With SevenNet-0 (machine-learned potential), we obtain for GeSi₃C₃ (R3m) (pressurized to 5 GPa) a volume of 11.2 Å³/atom.
Calculations on K₂BaMnV₂O₈ (P-3m1) ((11-20) biaxial strain, ε = -2%) with HSE12 yield a net moment of 0.36 μB/atom.
Calculations on Pd₆SbTe₂ (I4mm) ((001) biaxial strain, ε = +0.5%) with HSE06 hybrid DFT yield a volume of 19.1 Å³/atom.
With M06-2X, we obtain for wadsleyite (magnesium orthosilicate) ((001) biaxial strain, ε = +3.6%) a calculated band gap of 9.51 eV. As measured, unstrained Mg2SiO4 (forsterite, Pnma) has a band gap of 8.4 eV (single crystal).
With HSE06 hybrid DFT, we obtain for barium manganese osmium oxide (BaMnOsO₆) (P312) ((0001) biaxial strain, ε = -4.5%) (remark: doubtful) a calculated band gap of 0.00 eV.
Calculations on indium germanide (InGe₂) (I4/mmm) with LDA (VWN) yield a density of states within about 0.2 eV of the Fermi level of 0.442 states/eV per atom and a mean Fermi velocity of 11.47 10⁵ m/s.
With HSE06 hybrid DFT, we obtain for barium metatantalate (C2/m) a volume of 15.7 Å³/atom.
Calculations on tungsten cobalt silicide (WCo₃Si₅) (I-4m2) with GGA-PBEsol (remark: without LO-TO splitting) yield a top optical phonon of 421 cm-1.
Calculations on InAl₄PSb₄ (I-4) (pressurized to 1 GPa) with HSEsol yield a mean electron mass of 0.31 m_e.
Calculations on Rb2K2AgAuP2 (Pm) (-0.75% biaxial strain in the (010) plane) with GGA-PBEsol yield a volume of 28.6 Å³/atom.
With rev-vdW-DF2, we obtain for PdV2Se6 (C2/m) a density of states within about 0.2 eV of the Fermi level of 0.683 states/eV per atom.
Calculations on Hf4NbMoSe6Te6 (P1) with HSE06 hybrid DFT yield a net moment of 0.07 μB/atom.
Calculations on CuIr₇ intermetallic (Fm-3m) with vdW-DF-cx yield a calculated band gap of 0.00 eV.
With HSE06 hybrid DFT, we obtain for Zr2Pt2GaAl (P-6m2) a calculated band gap of 0.00 eV.
With GGA-PBEsol, we obtain for yttrium cobalt copper sulfide (Y₄CoCuS₂) (Amm2) ((001) biaxial strain, ε = -1.5%) a volume of 19.9 Å³/atom.
Calculations on monoclinic Cu₂SiS₃ (sheared by +3.6% between the [100] and [010] axes) with GGA-PBEsol yield a mean electron mass of 0.21 m_e.